Q: What does ωB97M-V/SMD//B3LYP-D4 give for the aqueous oxidation of the Si-H bond of Si(SiH3)3-H (a cluster model of silicon) by H2O2 with F⁻ (nonconcerted oxidation, 3 additional explicit H₂O, 1 M preformed etchant complex) (remark: this method missed its lab check)?
A: The electronic complexation energy (reactant complex minus separated reactants) is -31.5 kJ/mol, the electronic energy ΔE of the first TS (formation of the silicon-fluorine bond) with the isolated reactants as zero is 21.5 kJ/mol, the Eel(adduct intermediate) − Eel(separated reactants) is 1.2 kJ/mol, the electronic energy of the second transition state relative to the separated reactants (H-O forms, Si-H breaks, O-O breaks and H transfer) is 87.1 kJ/mol and the electronic energy of the exit-channel complex relative to the separated-reactant asymptote is -436.4 kJ/mol.

Task: estimate the r2SCAN result for an O atom (bonded to 1 In and 2 Ga; to 1 In, 1 Ga and 2 Zn without the defect; 1.56 Å from the defect) at interstitial H (charge -1; as a hydroxyl; nearest metals Zn at 2.6 Å, Zn at 2.6 Å, Ga at 2.6 Å, Ga at 2.6 Å and In at 2.9 Å) in amorphous mixed oxide of indium, gallium and zinc in the atomic proportions 1:1:2 (remark: not checked against measurements; a learned potential made the glass; metals trap two of the electrons, and in HSE06 such forms are almost never as stable as charge +1; includes a lasting rearrangement of the glass; without the cell's charged background, about 0.2 eV higher per unit of positive charge; with the core hole its sign may differ).
Answer: O 1s binding energy shift in the initial-state approximation, relative to the O mean in the pristine film 0.20 eV and defect-induced initial-state shift in the O 1s binding energy of the same atom -0.60 eV

Task: estimate the r²SCAN+rVV10 result for a free-standing (011) slab of polar orthorhombic (Pca21) HfO2 with 8 cation layers (polar axis [001], replacements of 3 O by 2 N, 1 per side per 37 Å² cell) (remark: not checked against measurements).
Answer: mean bond length in cation plane 1 from the P+ surface 2.066 Å, mean bond length in cation plane 2 from the P+ surface 2.158 Å, mean bond length in cation plane 3 from the P+ surface 2.137 Å, mean bond length in cation plane 4 from the P+ surface 2.116 Å, mean bond length in cation plane 5 from the P+ surface 2.118 Å and mean bond length in cation plane 6 from the P+ surface 2.136 Å

Task: estimate the r2SCAN result for TiIrSi (space group Pnma) (axes b < a < c).
Answer: lattice parameter a 6.258 Å, lattice constant b 3.850 Å and unit-cell edge length c 7.200 Å

Task: estimate the transition-state theory on optB88-vdW//r²SCAN+rVV10 result for the reaction [C4H12NSi]* + Ru(cymene)(chd) → [C4H12NSi]Ru(cymene)* + chd (Ru(cymene)(chd) = (1,3-cyclohexadiene)(p-cymene)ruthenium) at a full inhibitor layer of bis(dimethylamino)dimethylsilane (bound by SiMe2(NMe2)2 + H* → SiC4H12N* + C2H7N; 2.1 per nm²) on a-SiO2 (4.1 OH/nm²) (1.45 nm² supercell, gas pressure 10 Pa) (remark: not checked against measurements; a spectator ligand has slipped on or left its metal; no saddle was found; one patch of a glass that a learned potential made; the products lie above the transition state; the slab has a lower form; with estimated vibrations).
Answer: log10 of the site-normalised net rate (s⁻¹) at 150 °C, parallel reactions not considered -28.1, log10 of the site-normalised net rate (s⁻¹) at 250 °C, parallel reactions not considered -22.7 and log10 of the site-normalised net rate (s⁻¹) at 350 °C, parallel reactions not considered -19.1

Q: What does rev-vdW-DF2 give for ScHI2* + H* → ScI2* + H2* on Al3Sc(111) (Al/Sc termination) (remark: the saddle is only one stage's, and another may be higher; DFT didn't follow the whole path)?
A: The Sc-H separation at the saddle point for the dissociating bond is 2.10 Å, the hydrogen–hydrogen distance in the transition state (bond being made) is 1.02 Å, the abs(ν_imag) at the TS, rigid slab is 550 cm^-1, the net QTAIM charge on the adsorbate in the transition state is -0.52 e and the ΔE_ZPE‡ for the forward reaction is -0.04 eV.

Task: estimate the r2SCAN result for the recoil ejection of Cl from the surface of Si(100)-(2×1), with one H on each dimer atom, then modified (H replaced by Cl: 5.1 per nm²) (kick along the outward normal to the Cl atom, which has 1 Cl-Si bond to the surface and is outermost, 1.18 nm² cell at 0 K) (remark: this method missed its lab check on differences between elements' cohesive energies).
Answer: unrelaxed removal energy of neutral Cl (all atoms fixed) 4.09 eV

Task: estimate the rev-vdW-DF2//r²SCAN+rVV10 result for the removal of one surface atom as NO(g) on initially clean TiN(100) after O-for-N substitution at 5.6 nm⁻² (0.71 nm² supercell) (remark: not checked against measurements; an upper bound; r2SCAN+rVV10's magnetism here may be an artefact).
Answer: E_removal (easiest site found, any ligands from the surface) 10.56 eV

Task: estimate the harmonic transition-state theory on r²SCAN+rVV10//rev-vdW-DF2 result for the reaction Hf(N(CH3)2)2(NH)* + H* → Hf(N(CH3)2)(NH)* + HN(CH3)2* on Hf/N-terminated HfN(100) (remark: the same calculation in rev-vdW-DF2 missed its lab check on barriers; the program warned about an electronic state; the saddle is only one stage's, and another may be higher; DFT didn't follow the whole path).
Answer: log10 of the forward reaction rate per site in s⁻¹ at unit coverages and 200 °C -16.7, log10 of the forward reaction rate per site in s⁻¹ at unit coverages and 300 °C -11.2, log10 of the forward reaction rate per site in s⁻¹ at unit coverages and 400 °C -7.3 and log10(k_rev/s⁻¹) at 300 °C, per site at unit coverages 0.6

Task: estimate the PBEsol + dilute-defect thermodynamics result for interstitial Al in Ni5Al3 (space group Cmmm) (having pushed one Ni off its site, with the a axis shorter than b) (remark: not checked against measurements; may not be converged with the cell's size; may depend on the cell's size).
Answer: effective defect formation energy in the stoichiometric compound at low temperature 4.05 eV

Q: What does transition-state theory on rev-vdW-DF2//r²SCAN+rVV10 give for the reaction Hf(NMe2)4 → Hf(NMe2)3* + NMe2* (Hf(NMe2)4 = tetrakis(dimethylamido)hafnium) at a full inhibitor layer of butylamine (bound by BuNH2 → C4H10N* + ½ H2; 2.5 per nm²) on clean ruthenium (0001) surface (1.57 nm² supercell, gas pressure 10 Pa) (remark: not checked against measurements; from a constrained structure, not a true saddle; the inhibitors move aside, over an unknown barrier; with estimated vibrations)?
A: The log10 of the forward rate constant from the adsorbed state (s⁻¹) at 250 °C is -17.1.

Q: What does LDA give for Mg/Ti co-doped zinc-blende AlN (16.7% Mg and 16.7% Ti, as fractions of cation sites) (fully relaxed Al32Mg8Ti8N48 supercell, one special quasi-random structure) (remark: not checked against measurements)?
A: The lattice parameter a is 4.425 Å.

Task: estimate the HSE06-D3(BJ) on r²SCAN+rVV10 geometries result for atomic fluorine (one atom) on free-standing single-layer graphene with one V_C defect (remark: barely checked against measurements).
Answer: adsorption energy E_ads at the most favourable site (referenced to the free atom, positive means bound) 4.33 eV and energy relative to ½ F2 (at its deepest site) -3.57 eV

Q: What does PBE0-D3(BJ)//ωB97X-D3(BJ) give for gaseous RhF2Cl⁺ (quartet, cation of: chlorodifluororhodium) (remark: the doublet is spin-contaminated, so the true gap may differ much)?
A: The ΔEel(quartet → doublet) is 0.38 eV.

Q: What does ωB97M-V/C-PCM//B3LYP-D4 give for hydrolytic Si–F bond cleavage by aqueous acid (H3O⁺) in the SiH(SiH3)2–F cluster model of halogen-etched Si (extra explicit waters: 3, etchant: 1 M, mechanism: associative) (remark: this method missed its lab check; no saddle was found, so a constrained structure stands in for it; probably too high, as the hydronium must stay beside the bond)?
A: The ΔG‡(TS1) vs. separated reactants (Si–O formation, 25 °C) is 88.9 kJ/mol.

Task: estimate the r²SCAN ΔSCF on r²SCAN+rVV10 geometries result for a surface O atom (bonded to Ga, and to Si of the adsorbate; 0.5 Å above the adsorbate-free surface's top heavy atom) beside reacted SiH2Cl2 (split into ClH2Si (on O and Zn) and Cl (on Ga)) on bare, unpassivated amorphous InGaZnO4 (surface coverage 0.86 nm⁻²) (remark: its lab check passed, but had no case like this; one small patch, and a learned potential made the glass; other products may be lower).
Answer: O 1s BE (vs. E_vac of the adsorbate-free surface, one-point calibration to experiment) 537.30 eV, O 1s CLS relative to the substrate component 1.27 eV, O 1s CLS in the initial-state approximation, relative to the substrate peak 0.16 eV and ΔBE_final(O 1s) vs. substrate peak 1.11 eV

Task: estimate the rev-vdW-DF2 result for CH2CNCH_ads on iridium (111).
Answer: d_min(C–Ir), adsorbate C to surface Ir 2.00 Å, C–H bond distance in the adsorbate 1.10 Å, r_max(C–N), adsorbate-internal bonds 1.38 Å and carbon–carbon bond length in the adsorbate 1.49 Å

Q: What does HSE06 give for self-trapped holes (a peroxide at charge +2) in amorphous In-Ga-Zn oxide (In:Ga:Zn = 2:1:1) (on atoms within a few Å of an O site at the top of the valence band, originally bonded to Zn at 1.92 Å, Zn at 1.98 Å, Zn at 2.09 Å, In at 2.13 Å) (remark: a learned potential made the glass; not checked against measurements, and a related check on crystals missed; a single hole may be bound too weakly; one site in one model)?
A: The effective electron–electron correlation energy U is -0.66 eV.

Task: estimate the rev-vdW-DF2//r²SCAN+rVV10 result for the reaction ScBr2* + F* + SiBr4(g) → ScBr3* + SiFBr3(g) at a top Sc atom (originally bonded to 5 F) on fivefold-coordinated site on ScF3(100) (1.62 nm² supercell) (remark: not checked against measurements; a state may be metastable).
Answer: reaction energy of the ligand's uptake 0.24 eV

Task: estimate the r²SCAN with semicore states result for an In atom (bonded to 6 O at 2.10 to 2.27 Å) in amorphous mixed oxide of indium, gallium and zinc in the atomic proportions 2:2:1 (pristine, quenched model 8) (remark: such values missed their lab check, which had only other elements; a learned potential made the glass).
Answer: ¹¹⁵In quadrupolar coupling constant C_Q 201 MHz

Task: estimate the r2SCAN result for an O vacancy near an interface of the HfO2/SiO2/Si(001) stack (0.1 Å into the amorphous HfO2 from interface 2, the first interface of SiO2 with HfO2, at a site bonded to 2 Hf + 1 Si, Fermi level at the VBM of Si, against O2 molecules) (remark: one site in one model; a nearby site is lower; a lower state of another sort isn't counted; not converged with the cell's size; not checked against measurements).
Answer: formation energy (q = 0) 5.71 eV

Task: estimate the PBEsol result for polar orthorhombic (Pca21) Hf0.5Zr0.5O2 with Ca on 6.25% of the cation sites and compensating vacancies on 3.12% of the O sites ((001) layer strained biaxially by +2%, random alloy modelled by a single Hf15Zr15Ca2O62 SQS, no domain walls, long axis as 1 and polarization direction as 3, fluorite taken as the nonpolar reference) (remark: not checked against measurements).
Answer: piezoelectric modulus d33,f of a laterally clamped film along the surface normal -5.12 pm/V

Task: estimate the a mean-field microkinetic model on RPBE//rev-vdW-DF2 (worse than guessing on published processes) result for thermal ALD of IrSi on Si-terminated IrSi(011) (axes b < a < c) from Ir(EtCp)(cod), then Si2Cl6, then H2 (doses: 10 Pa for 2 s then 100 Pa for 10 s then 100 Pa for 10 s, with 5 s purges, cod: 1,5-cyclooctadiene) (remark: this model missed its lab check; growth from the precursor alone may be false; the model has no sink for the precursor's carbon, so any that stays limits growth; no growth of IrSi; that may be false, as this functional puts deposition too far uphill).
Answer: net growth per cycle of iridium at a deposition temperature of 400 °C 0.00 atoms/nm² and net growth per cycle of silicon at a deposition temperature of 400 °C 0.00 atoms/nm²

Q: What does LC-ωPBE-D3(BJ)/SMD//B3LYP-D4 give for the reaction of Si(NH2)2F-NHSiH3 (SiN cluster model) with liquid water to break the Si-N bond (associative reaction in pure water with 2 more waters included explicitly) (remark: this method missed its lab check)?
A: The G(reactant complex) − G(separated reactants) at 25 °C is 19.3 kJ/mol, the ΔG‡(TS1) vs. separated reactants (Si–O formation, 25 °C) is 43.9 kJ/mol, the Gibbs free energy at 25 °C of adduct intermediate Int1 referenced to the infinitely separated reactants is 40.9 kJ/mol, the G(TS2, 3 H transfers) − G(separated reactants) at 25 °C is 62.3 kJ/mol, the free energy of intermediate 2 (an adduct) with respect to the isolated reactants at 25 °C is -28.6 kJ/mol and the Gibbs energy of the third reaction intermediate (adduct) minus the summed Gibbs energies of the individual reactants at 25 °C is 29.1 kJ/mol.